Calculated properties

With HSE03, we obtain for rhombohedral IrV3TiZr in R3m a theoretical band gap of 0.00 eV.
With r2SCAN, we obtain for Cd2SeTe in P3m1 a theoretical smallest direct gap of 0.654 eV.
With LDA, we obtain for orthorhombic Ni5PdCo3Fe3 in Pmm2 (at 16 GPa) a net moment of 1.29 μB per atom.
With HSE03+SOC, we obtain for 9R Cu a density of states within about 0.2 eV of the Fermi level of 0.246 states/eV per atom and a mean Fermi velocity of 12.83 10⁵ m/s.
With PET-MAD-S 1.6 (machine-learned potential), we obtain for rhombohedral Ga4In3P3Sb4 in R3m an elastic constant C44 of 26.40 GPa, a Poisson's ratio (Hill average) of 0.272, a Vickers hardness (empirical estimate) of 4.268 GPa, a longitudinal speed of sound in a polycrystal of 4.176 km/s, a transverse speed of sound in a polycrystal of 2.337 km/s and an elastic Debye temperature of 256.3 K.
With PBEsol, we obtain for monoclinic Ti4K2O9 in C2/m a volume of 13.2 Å³ per atom.
With r2SCAN, we obtain for Ti5Ta in P-62m (+2.4% uniaxial strain along [0001]) a lattice constant a of 5.043 Å, a lattice constant c of 4.812 Å, a density of 6.585 g/cm³, a mean distance to the nearest neighbour of 2.899 Å, a shortest distance from Ta to its first shell of neighbours of 2.911 Å and a longest distance from Ta to its first shell of neighbours of 2.927 Å.
With EAM (force field), we obtain for Ti4FeNi3 in P4/mmm a volume of 14.1 Å³ per atom.
Calculations on CdI2-type SnSe2 (+1.5% biaxial strain in the (10-10) plane, other dimensions held) with N12-SX yield a mean electron mass of 0.39 electron masses. In experiments on unstrained SnSe2 (trigonal, P-3m1), the electron mass is 0.4 m_e.
Calculations on monoclinic TiWSr2O6 in C2/m (-2.4% uniaxial strain along [100]) with HSE06 yield a density of states within about 0.2 eV of the Fermi level of 0.240 states/eV per atom, an energy relative to the unstrained cell of 5.454 meV/atom and a uniaxial stress, positive in tension of -5.998 GPa.
Calculations on tetragonal Ga2ZnY in P4/nmm with r2SCAN yield a theoretical band gap of 0.00 eV.
With r2SCAN, we obtain for InGaSSe in Pmn21 (+1% biaxial strain in the (001) plane) a volume of 24.8 Å³ per atom.
With PBEsol, we obtain for β-Hf a density of 13.97 g/cm³, a mean distance to the nearest neighbour of 3.020 Å, a lattice constant a of 3.487 Å and a mean distance from the Hf site to its 8 nearest neighbours of 3.020 Å. Measurements on it find a density of 12.61 g/cm³ (bcc, 2273 K) and a = 3.62 Å (β, cubic, high-temperature phase).
Calculations on La2FeHgO6 in R3 (R3 order with 43% unlike pairs) with PBEsol (remark: doubtful) yield a density of states within about 0.4 eV of the Fermi level of 0.382 states/eV per atom, a spin polarisation near the Fermi level of -89.24 %, a largest spin moment on one atom of 1.793 μB and an energy relative to the R-3 order with 57% unlike pairs of 43.56 meV/atom.
Calculations on trigonal SnPb5Se6 in P-3m1 (+3% uniaxial strain along [0001]) with SG4 yield a volume of 28.0 Å³ per atom.
Calculations on orthorhombic PbNa2I4 in Imma (Imma order with 46% unlike pairs) with HSE06 yield an energy of formation of -1.15 eV per atom.
Calculations on MgCdSe2 in P-4m2 (on the lattice of MgCdS2) with PBEsol yield a mean electron mass of 0.15 electron masses.
With PET-MAD-S 1.6 (machine-learned potential), we obtain for cubic Rh3NbB in Pm-3m a shear modulus (Hill average) of 95.53 GPa, a Young's modulus (Hill average) of 251.5 GPa, an elastic constant C11 of 437.7 GPa, an elastic constant C12 of 123.5 GPa, an elastic constant C44 of 67.67 GPa and a Poisson's ratio (Hill average) of 0.316.
With r2SCAN, we obtain for trigonal AlGaNSb in P3m1 an energy of formation of -0.14 eV per atom.
With PBEsol, we obtain for tetragonal ordered Hf0.5Zr0.5O2 in I4_1/a (-0.5% biaxial strain in the (001) plane) a theoretical smallest direct gap of 4.265 eV.
Calculations on MnGeO3 ilmenite (-1% biaxial strain in the (0001) plane) with r²SCAN+rVV10 yield a theoretical band gap of 2.14 eV.
Calculations on MgPd4Zn2Ga in Cmmm (at 4 GPa) with r2SCAN yield a longest distance from Zn to its first shell of neighbours of 3.027 Å and a change in volume of -2.509 %.
With PBEsol, we obtain for trigonal ordered In0.125Ga0.375Al0.5N in P3m1 (at 12 GPa) a hole mass (harmonic mean over directions) of 0.808 m_e.
Calculations on C3IN in P21/m (on the lattice of C3BrN) with HSE06+D3 yield a mean electron mass of 0.69 electron masses.
Calculations on AgAl2Se4 in P-42m with HSE06 yield a density of states within about 0.2 eV of the Fermi level of 0.449 states/eV per atom, a shear modulus (Hill average) of 12.77 GPa, a Young's modulus (Hill average) of 34.26 GPa, an elastic constant C11 of 55.20 GPa, an elastic constant C12 of 41.00 GPa and an elastic constant C13 of 22.40 GPa.
With PET-OMat-S (machine-learned potential), we obtain for Ru6In5Sn in Cmmm a shear modulus (Hill average) of 69.98 GPa, a Young's modulus (Hill average) of 183.0 GPa, a Poisson's ratio (Hill average) of 0.308, a longitudinal speed of sound in a polycrystal of 4.863 km/s, a transverse speed of sound in a polycrystal of 2.564 km/s and an elastic Debye temperature of 332.6 K.
With HSE06, we obtain for spinel Ga2ZnO4 in Fd-3m a volume of 10.4 Å³ per atom.
Calculations on rhombohedral BiIn2Se in R-3m with RPA@r²SCAN (remark: doubtful: it includes the strain energy of another functional's geometry) yield an energy relative to the C2/m order of 34.45 meV/atom.
With PBEsol, we obtain for orthorhombic ZnCuCsSe2 in Cmme a volume of 26.4 Å³ per atom.
Calculations on tetragonal Pd6ScTe in P4/mmm with PET-OMat-S (machine-learned potential) (remark: without LO-TO splitting) yield a top optical phonon of 204 cm⁻¹.
Calculations on trigonal Al2Mn3PdZr2 in P3m1 (-0.8% biaxial strain in the (10-10) plane) with r2SCAN (remark: doubtful) yield a volume of 17.2 Å³ per atom.
Calculations on rhombohedral HfPbLa2O6 in R3 with HSE06 yield a theoretical band gap of 4.20 eV.